- amorphous SiO2 with 4.1 OH per nm², band of the O-H stretch of weakly hydrogen-bonded OH bonded to Si (one mode per cell) at the reacting site after the step O-H* + SiMe3Cl → O-SiMe3* + HCl, 1.5 nm² cell: GGA-PBEsol (remark: not checked against measurements; one small patch, and a learned potential made the glass; the product may have lower forms) infrared intensity (per cell, field normal to the surface) 21 km/mol
- SiTi (101) surface (space group #62), outer planes as cut: TiSi/Si/Si/Si at depths of 0.0/0.4/1.2/1.5 Å, axes: 6.5 × 3.6 × 5.0 Å: optB88-vdW//rev-vdW-DF2 (remark: not checked against measurements) surface energy (at mid-range chemical potentials) 1.81 J/m²
- an adlayer of (CH3)3CN on Mo(321), 1.11 nm² cell: RPBE//rev-vdW-DF2 (remark: not checked against measurements; a forced packing, past saturation) mean formation energy per adsorbate (5.4 per nm², against CH4(g), NH3(g) and H2(g)) 4.72 eV
- surface reaction SiIOH(ad) → OH(ad) + SiI(ad) on Si-terminated MoSi2(10-11) (hexagonal phase): optB88-vdW//rev-vdW-DF2 (remark: the same calculation in rev-vdW-DF2 missed its lab check) activation barrier from the adsorbed reactant 0.20 eV
- CaF2 (space group Fm-3m), interstitial Ti: r2SCAN with HSE06 band edges (remark: a lower state may be missing; the guest may have taken a host atom's site; less sure for a partly filled d or f shell; an unsure finite-size correction; the host's gap may be too narrow) transition level above valence band (+4/+3) 3.03 eV, transition level below conduction band (+4/+3) 6.41 eV, transition level above valence band (+3/+2) 3.73 eV, transition level below conduction band (+3/+2) 5.71 eV
- (010)-oriented monoclinic HfO2 between two (001)-oriented TiN electrodes with O added at an areal density of 7.5 nm⁻², O atom (bonded to 1 Ti at 1.78 Å and 1 Hf at 1.96 Å with an angle of 127°; 1.6 Å into the monoclinic HfO2(010) from the electrode's outer plane) in a stack: PBEsol ΔSCF on r2SCAN geometries (remark: atoms' shifts narrowly missed their lab check; one small model of the interface; the shift's zero is unsure by a few tenths of an eV) core-level O 1s binding-energy shift (relative to the mean line 3 to 5.5 Å from the metal in the monoclinic HfO2(010)) -1.15 eV, initial-state part of the O 1s shift (relative to the mean line 3 to 5.5 Å from the metal in the monoclinic HfO2(010)) -0.42 eV, final-state (screening) part of the O 1s shift (relative to the mean line 3 to 5.5 Å from the metal in the monoclinic HfO2(010)) -0.73 eV
- the gas-phase reaction B(nBu)Cl2 → BHCl2 + C4H8, C4H8: 1-butene: PBE0-D3(BJ) (remark: the same calculation in ωB97M-V missed its lab check) activation enthalpy at 298 K (one step) 148.4 kJ/mol, activation entropy at 298 K and 1 bar (one step) -12 J/(mol K)
- baddeleyite-type HfO2, strontium-for-hafnium substitution (Sr_Hf), spin-polarized, total moment 0 μB at charge state 0 and 1 μB at charge state -1, not the lowest-energy structure but a metastable one at charge state 0: HSE06 hybrid DFT (remark: one charge is never the lowest (negative U); such values missed their lab check) effective phonon energy (charge 0, along the 0/-1 configuration coordinate) 43 meV, relaxation energy (charge -1, from the geometry of charge 0) 4.29 eV, Huang Rhys factor (charge -1, from the geometry of charge 0) 140, effective phonon energy (charge -1, along the 0/-1 configuration coordinate) 30 meV